{"formula": "Cd5ZnS2Te4", "sg": "Pm", "case": "neutral S vacancy defect (site 2 of 2), 24-atom cell", "xc": "DFT-r2SCAN", "average outward breathing displacement of the defect's nearest neighbours [Å]": -0.215, "largest displacement of a host atom [Å]": 0.729}
{"formula": "YAu2GaAl", "sg": "P4/nmm", "case": "neutral Y vacancy defect, 30-atom cell", "xc": "DFT-r2SCAN", "average outward breathing displacement of the defect's nearest neighbours [Å]": 0.002, "largest displacement of a host atom [Å]": 0.092}
{"formula": "CsTlIn2I4", "sg": "P2/m", "case": "neutral I vacancy defect (next to 1 Cs, 3 In and 2 Tl), 32-atom cell", "xc": "DFT-PBEsol", "average outward breathing displacement of the defect's nearest neighbours [Å]": -0.293, "largest displacement of a host atom [Å]": 1.114}
{"formula": "KICl2", "sg": "C2/c", "case": "neutral I vacancy, 32-atom cell", "xc": "DFT-PBEsol", "average outward breathing displacement of the defect's nearest neighbours [Å]": 0.165, "largest displacement of a host atom [Å]": 0.493}
{"formula": "BaLa4FeCu4O13", "sg": "P4/m", "case": "neutral La vacancy defect, 46-atom cell", "xc": "DFT-r2SCAN", "average outward breathing displacement of the defect's nearest neighbours [Å]": 0.166, "largest displacement of a host atom [Å]": 0.299}
{"formula": "AgAsS", "sg": "Pnma", "case": "neutral antisite As on the S sublattice, 48-atom cell", "xc": "DFT-r2SCAN", "average outward breathing displacement of the defect's nearest neighbours [Å]": 0.028, "largest displacement of a host atom [Å]": 0.102}
{"formula": "Y2PtZn3", "sg": "Pmm2", "case": "neutral Zn vacancy defect (next to 2 Pt and 1 Zn), 24-atom cell", "xc": "DFT-r2SCAN", "average outward breathing displacement of the defect's nearest neighbours [Å]": 0.023, "largest displacement of a host atom [Å]": 0.154}
{"formula": "kieserite-type H2MnSeO5", "case": "neutral antisite Mn on the Se sublattice, 36-atom cell", "xc": "DFT-r2SCAN", "remark": "not the ground state", "average outward breathing displacement of the defect's nearest neighbours [Å]": 0.038, "largest displacement of a host atom [Å]": 0.136}